First-principles data

clean amorphous Al2O3 surface, surface Al atom (bonded to 3 O, and to C of the adsorbate; level with the adsorbate-free surface's top heavy atom) beside reacted SiMe3(NMe2) (split into C4H12NSi (on Al and O) and CH3 (on Al)), coverage = 0.90/nm2 by r²SCAN ΔSCF on r²SCAN+rVV10 geometries (remark: its lab check passed, but had no case like this; one small patch, and a learned potential made the glass; other products may be lower) -> Al 2p3/2 binding energy shift relative to the substrate peak -1.05 eV, initial-state contribution to the substrate-referenced aluminum 2p3/2 binding-energy shift -1.19 eV, relaxation contribution to the Al 2p3/2 chemical shift with respect to the substrate peak 0.14 eV
AlN(0001) with 3/4 ML of F (1 ML = one per top-layer Al atom), surface Al atom (bonded to F and 3 N; 1.7 Å below the adsorbate-free surface's top heavy atom; one of 3 alike) beside intact adsorbed AlMe3, coverage = 1.00/nm2 by r²SCAN ΔSCF on r²SCAN+rVV10 geometries (remark: its lab check passed, but had no case like this; the slab has an unscreened polarization field; the slab's own field lowers the top's lines by roughly 0.55 eV against the substrate's; a bond of the surface opens) -> Al 2p3/2 binding energy shift relative to the substrate peak -0.31 eV, initial-state contribution to the substrate-referenced aluminum 2p3/2 binding-energy shift -0.71 eV